Calculated properties

Calculations on hexagonal Ru6SrP4 [P-6m2] with r2SCAN yield a total magnetic moment per atom of 0.00 μ_B/atom.

Calculations on tetragonal Pd8Zr [I4/mmm] with r2SCAN yield a ΔEf of -0.44 eV per atom.

With r2SCAN+rVV10, we obtain for cubic SnSr3Se4 [I-43m] a total magnetic moment per atom of 0.00 μ_B/atom.

With r2SCAN+D4, we obtain for monoclinic ordered BSe0.5S0.5 [P2/m] a volume of 15.1 Å3/atom.

With r2SCAN+rVV10, we obtain for hexagonal ordered ScGa0.5Al0.5O3 [P-6m2] a volume of 10.6 Å3/atom.

Calculations on orthorhombic SnSr2Se3 [Imm2] with r2SCAN+rVV10 yield a ΔEf of -1.72 eV per atom.

Calculations on trigonal Hf2CO2 [P-3m1] with r2SCAN yield a total magnetic moment per atom of 0.00 μ_B/atom.

Calculations on tetragonal CdPt [P4/mmm] with PBE yield a volume of 17.5 Å3/atom.